{"formula": "monoclinic Ti3NbN", "sg": "No. 12", "xc": "r2SCAN meta-GGA", "mean Bader atomic volume of titanium [Å³]": 12.2, "mean Bader atomic volume of niobium [Å³]": 23.8, "mean Bader atomic volume of nitrogen [Å³]": 12.0}
{"formula": "monoclinic Ca4PdGe", "sg": "No. 15", "xc": "r2SCAN meta-GGA", "width of the hyperbolic frequency range [eV]": 0.00, "average imaginary part of the interband relative permittivity (800–2500 nm)": 23}
{"formula": "orthorhombic La4AlSnO", "sg": "No. 63", "xc": "r2SCAN meta-GGA", "density of electronic states at εF [per eV per atom]": 0.73}
{"formula": "monoclinic Ba5ScS6", "sg": "No. 12", "xc": "r2SCAN+rVV10", "enthalpy of formation [eV atom⁻¹]": -2.31}